Calculated properties

Q: What does N12 give for monoclinic As5 B2 Ga1 In2 (Cm, monoclinic)?
A: The heat of formation is 0.1 eV per atom.

Task: estimate the HSE06 result for Co3ZnAl2 (P4/mmm).
Answer: bulk modulus K 191 GPa